CsKPuF6 [P-31c] by r2SCAN+U → main component Vzz of the EFG tensor at Cs 1.91 ×10²¹ V/m², η of the EFG at Cs 0.68, unsigned quadrupole coupling constant (QCC) of Cs 0.159 MHz, position of the highest-frequency peak in the cesium NQR spectrum 0.032 MHz, main component Vzz of the EFG tensor at K 1.74 ×10²¹ V/m², η of the EFG at K 0.37
Na5Bi(P2O7)2 [P-1] by DFT-r2SCAN → electron effective mass at 7° from [101] 1.1 m_e, electron effective mass at 10° from [10−1] 1.9 m_e, effective electron mass along b* 38 m_e